We ran PET-OMAD-S+D3(BJ) (machine-learned potential) on a two-dimensional crystal of monoclinic HfPt₂Se₈Ti [C2, No. 5] (1L) and found that its formation energy is -0.6 eV per atom.